Simulation summary

formula & symmetry & method & remark & magnetization M [μB/atom] \\
\hline
Sr4SbI5 & C2/m & r²SCAN+rVV10 & - & 0.00 \\
BaDy$_2$CoO$_5$ & Immm, no. 71 & r²SCAN+U & 4f moments left out & 0.00 \\
Hg$_2$Nb$_2$O$_7$ pyrochlore & - & HSE06 hybrid DFT & - & 0.00 \\
Rb$_2$MnF$_5$ & P4/mmm, no. 123 & r2SCAN meta-GGA & - & 0.00 \\
Cd$_3$BeS$_4$ & Pmn2$_1$, no. 31 & r2SCAN meta-GGA & - & 0.00 \\
CaBiO$_3$ & P2$_1$/c, no. 14 & r²SCAN+rVV10 & - & 0.00 \\
RbAgGeF$_6$ & P312, no. 149 & r²SCAN+rVV10 & - & 0.00 \\
CeNi & Cmcm, no. 63 & r2SCAN meta-GGA & - & 0.45 \\
Li$_2$ZnSiTe$_4$ & I$\bar{4}$2m, no. 121 & r²SCAN+rVV10 & - & 0.00 \\
Rb$_3$CuO$_2$ & P4$_1$2$_1$2, no. 92 & HSE06 hybrid DFT & - & 0.00 \\
Ca$_2$VCl$_6$ & C2/m, no. 12 & r²SCAN+U+rVV10 & the magnetic order is undecided & 0.33 \\
SrHfGeO5 & C2/c & PBE0 & - & 0.00 \\
Y$_{11}$Mg$_9$Ni$_4$ & Cmmm, no. 65 & r2SCAN meta-GGA & the magnetic order is undecided & 0.05 \\
Al$_2$HfO$_5$ & Cmcm, no. 63 & r2SCAN meta-GGA & - & 0.00 \\
IrCu$_3$ & Pnma, no. 62 & r2SCAN meta-GGA & - & 0.00 \\
CaBr$_2$·2H$_2$O & C2/m, no. 12 & r²SCAN+rVV10 & - & 0.00 \\
AcOCl & P4/nmm, no. 129 & r2SCAN meta-GGA & - & 0.00 \\
CaCuInTe3 & P1 & r²SCAN+rVV10 & - & 0.00 \\
ScAl3N4 & Cm & HSE06 hybrid DFT & - & 0.00 \\
Be$_2$(BO$_3$)F & R$\bar{3}$c, no. 167 & r2SCAN meta-GGA & - & 0.00 \\
SnSi$_2$S$_6$ & C2/c, no. 15 & r²SCAN+rVV10 & - & 0.00 \\
Sc2Ni3Be & R-3m & r2SCAN meta-GGA & - & 0.00 \\
Co$_3$Be$_2$B & Cmcm, no. 63 & r2SCAN meta-GGA & the magnetic order is undecided & 0.39 \\
La4Mn3RuSi4 & P-4m2 & r²SCAN+rVV10 & the magnetic order is undecided & 0.16 \\
Zn$_2$TaN$_3$ & Cmc2$_1$, no. 36 & HSE06 hybrid DFT & - & 0.00 \\
Mn6SbO12 & R-3 & r2SCAN meta-GGA & - & 0.00 \\
CuZn$_2$AlTe$_4$ & I$\bar{4}$2m, no. 121 & r²SCANh & - & 0.00 \\
Nd3BiO6 & R-3 & r2SCAN meta-GGA & 4f moments left out & 0.00 \\
Ba3Mo2O7 & I4/mmm & PBE0 & - & 0.00 \\
BaLaCuTe3 & Cmcm & r2SCAN meta-GGA & - & 0.00 \\
Bi3InTa4O16 & P2 & r2SCAN meta-GGA & - & 0.00 \\
1T'-TaTe$_2$ & C2/m, no. 12 & vdW-DF3-opt2 & - & 0.00 \\